DFT results

formula; system; functional; remark; magnitude of the vacuum-level offset between the two faces [eV]
a free-standing (100) film of 8 cation layers cut from rock salt (Fm-3m) AlN; 2×2 cell, with 2 HF taken up on each face per 32 Å² cell; LDA on r2SCAN+rVV10 geometries; "not checked against measurements; it may have no barrier to the lower form; sensitive to the arrangement of H; only metastable"; 0.00
a free-standing (010) film of 6 cation layers cut from antipolar orthorhombic (Pbca) Hf0.5Zr0.5O2; indexed on a 10.0 × 5.2 × 5.1 Å cell, Hf and Zr in alternate planes, at -3% biaxial strain, bare; PBEsol on r2SCAN+rVV10 geometries; not checked against measurements; 0.01